First-principles data

Compound  Case  Functional  Remark  Dissociation energy at 0 K [eV]
gas-phase dissociation BMe2(dmae)⁺ (in loosely held pieces) → BMe2 + dmae⁺ (rearranged)  dmae: 2-dimethylaminoethoxo  ωB97M-V//ωB97X-D3(BJ)  not checked against measurements  3.00